Computed values

| Formula | Symmetry | Functional | Result |
|---|---|---|---|
| tetragonal Sn4Au3NiLa2 | P-4m2 | r²SCAN | unscreened Drude plasma energy 4.33 eV; minimum unscreened plasma energy over polarizations 3.27 eV; lowest bulk plasmon energy 12.24 eV; plasmonic quality factor −ε1/ε2 at 633 nm 0.12; solar absorptance of an opaque sample 42 %; T_vis of a 10 nm film 27 % |
| tetragonal AuZr2Ge2 | P4/mbm | r²SCAN | unscreened Drude plasma energy 2.76 eV; minimum unscreened plasma energy over polarizations 2.16 eV; lowest bulk plasmon energy 16.98 eV; solar absorptance of an opaque sample 49 %; T_vis of a 10 nm film 23 %; spectral width of the hyperbolic regime 0.00 eV |
| orthorhombic CuIrRhHf | Pmmm | r²SCAN | unscreened Drude plasma energy 4.37 eV; minimum unscreened plasma energy over polarizations 3.43 eV; lowest bulk plasmon energy 13.63 eV; solar absorptance of an opaque sample 43 %; T_vis of a 10 nm film 13 %; spectral width of the hyperbolic regime 0.00 eV |
| tetragonal Pd2MnSc | P4/mmm | r²SCAN | unscreened Drude plasma energy 4.48 eV; minimum unscreened plasma energy over polarizations 3.86 eV; lowest bulk plasmon energy 10.44 eV; plasmonic quality factor −ε1/ε2 at 633 nm 0.03; solar absorptance of an opaque sample 45 %; T_vis of a 10 nm film 35 % |
| Ca2CuIn6Sn2 | P4/mmm | r²SCAN | unscreened Drude plasma energy 6.01 eV; lowest bulk plasmon energy 11.86 eV; plasmonic quality factor −ε1/ε2 at 633 nm 0.87; solar absorptance of an opaque sample 22 %; T_vis of a 10 nm film 17 %; spectral width of the hyperbolic regime 0.00 eV |
| orthorhombic Ru6Ti5Sb | Immm | r²SCAN | unscreened Drude plasma energy 2.58 eV; minimum unscreened plasma energy over polarizations 2.34 eV; lowest bulk plasmon energy 14.70 eV; solar absorptance of an opaque sample 44 %; T_vis of a 10 nm film 12 %; spectral width of the hyperbolic regime 0.00 eV |
| monoclinic InLa4Te2Se | P2/m | r²SCAN+rVV10 | unscreened Drude plasma energy 2.77 eV; minimum unscreened plasma energy over polarizations 2.56 eV; lowest bulk plasmon energy 10.82 eV; solar absorptance of an opaque sample 59 %; T_vis of a 10 nm film 53 %; spectral width of the hyperbolic regime 0.00 eV |
| rhombohedral Au2AgTa | R3m | r²SCAN | unscreened Drude plasma energy 5.69 eV; minimum unscreened plasma energy over polarizations 5.03 eV; lowest bulk plasmon energy 11.68 eV; plasmonic quality factor −ε1/ε2 at 633 nm 0.81; solar absorptance of an opaque sample 32 %; T_vis of a 10 nm film 26 % |
| CsCl-type CdCa | - | r²SCAN | unscreened Drude plasma energy 6.47 eV; lowest bulk plasmon energy 8.65 eV; solar absorptance of an opaque sample 30 %; T_vis of a 10 nm film 38 %; average imaginary part of the interband relative permittivity (800–2500 nm) 3.3 |
| orthorhombic Cu10ScSr | Pmmm | r²SCAN | unscreened Drude plasma energy 5.21 eV; minimum unscreened plasma energy over polarizations 3.83 eV; lowest bulk plasmon energy 7.82 eV; plasmonic quality factor −ε1/ε2 at 633 nm 0.72; solar absorptance of an opaque sample 30 %; T_vis of a 10 nm film 38 % |
| ZrAt2Cl | Cmcm | r²SCAN+rVV10 | unscreened Drude plasma energy 2.25 eV; minimum unscreened plasma energy over polarizations 0.56 eV; lowest bulk plasmon energy 1.60 eV; interband absorption edge 0.34 eV; optical transparency window width ΔE above the plasmon 1.17 eV; solar absorptance of an opaque sample 73 % |
| orthorhombic Cu4Er3Si4 | Immm | r²SCAN | unscreened Drude plasma energy 3.22 eV; minimum unscreened plasma energy over polarizations 2.48 eV; lowest bulk plasmon energy 16.27 eV; solar absorptance of an opaque sample 51 %; T_vis of a 10 nm film 26 %; spectral width of the hyperbolic regime 0.00 eV |
| tetragonal InCo2MnC | P4/mmm | r²SCAN | unscreened Drude plasma energy 1.84 eV; lowest bulk plasmon energy 15.78 eV; solar absorptance of an opaque sample 52 %; T_vis of a 10 nm film 27 %; average imaginary part of the interband relative permittivity (800–2500 nm) 25 |
| tetragonal InTi2ZrN | P4/mmm | r²SCAN | unscreened Drude plasma energy 1.86 eV; lowest bulk plasmon energy 16.30 eV; solar absorptance of an opaque sample 47 %; T_vis of a 10 nm film 18 %; average imaginary part of the interband relative permittivity (800–2500 nm) 31 |
| orthorhombic ZnHf2Ge4 | Cmcm | r²SCAN | unscreened Drude plasma energy 3.10 eV; minimum unscreened plasma energy over polarizations 1.55 eV; lowest bulk plasmon energy 17.81 eV; solar absorptance of an opaque sample 42 %; T_vis of a 10 nm film 17 %; spectral width of the hyperbolic regime 0.00 eV |
| orthorhombic OsTbB4 | Pbam | r²SCAN | unscreened Drude plasma energy 2.99 eV; minimum unscreened plasma energy over polarizations 2.67 eV; lowest bulk plasmon energy 21.27 eV; solar absorptance of an opaque sample 55 %; T_vis of a 10 nm film 34 %; spectral width of the hyperbolic regime 0.00 eV |
| hexagonal PtNi4Ti | P6/mmm | r²SCAN | unscreened Drude plasma energy 2.59 eV; minimum unscreened plasma energy over polarizations 2.26 eV; lowest bulk plasmon energy 12.78 eV; solar absorptance of an opaque sample 35 %; T_vis of a 10 nm film 11 %; spectral width of the hyperbolic regime 0.00 eV |
| tetragonal Al3NiCa | I4mm | r²SCAN | unscreened Drude plasma energy 5.85 eV; lowest bulk plasmon energy 13.93 eV; plasmonic quality factor −ε1/ε2 at 633 nm 0.68; solar absorptance of an opaque sample 34 %; T_vis of a 10 nm film 33 %; spectral width of the hyperbolic regime 0.00 eV |
| MgInGa4 | F-43m | r²SCAN | unscreened Drude plasma energy 9.48 eV; lowest bulk plasmon energy 12.87 eV; plasmonic quality factor −ε1/ε2 at 633 nm 2.5; solar absorptance of an opaque sample 9 %; T_vis of a 10 nm film 10 %; average imaginary part of the interband relative permittivity (800–2500 nm) 105 |
| cubic Be13Zr | Fm-3c | r²SCAN | unscreened Drude plasma energy 4.28 eV; lowest bulk plasmon energy 18.61 eV; solar absorptance of an opaque sample 46 %; T_vis of a 10 nm film 24 %; average imaginary part of the interband relative permittivity (800–2500 nm) 26 |
| orthorhombic SnZnTi | Amm2 | r²SCAN | unscreened Drude plasma energy 3.26 eV; minimum unscreened plasma energy over polarizations 2.69 eV; lowest bulk plasmon energy 15.19 eV; solar absorptance of an opaque sample 45 %; T_vis of a 10 nm film 23 %; spectral width of the hyperbolic regime 0.00 eV |
| orthorhombic In4RuY | Pmma | r²SCAN | unscreened Drude plasma energy 3.38 eV; minimum unscreened plasma energy over polarizations 3.04 eV; lowest bulk plasmon energy 12.62 eV; plasmonic quality factor −ε1/ε2 at 633 nm 0.01; solar absorptance of an opaque sample 44 %; T_vis of a 10 nm film 20 % |
| Ca2Pt2In | Immm | r²SCAN | unscreened Drude plasma energy 4.91 eV; minimum unscreened plasma energy over polarizations 3.69 eV; lowest bulk plasmon energy 11.32 eV; plasmonic quality factor −ε1/ε2 at 633 nm 0.07; solar absorptance of an opaque sample 42 %; T_vis of a 10 nm film 38 % |
| orthorhombic ZnY2Si3 | Imm2 | r²SCAN | unscreened Drude plasma energy 2.87 eV; minimum unscreened plasma energy over polarizations 2.56 eV; lowest bulk plasmon energy 15.52 eV; solar absorptance of an opaque sample 43 %; T_vis of a 10 nm film 24 %; spectral width of the hyperbolic regime 0.00 eV |